Computed values

a gate stack of 5 nm HfO2 on 4.4 nm SiO2 with isolated Nb dopants in the HfO2 was studied in VASP (HSE06 single points, Freysoldt) (remark: a lower limit), where its log10 of the retention time in s equals 14.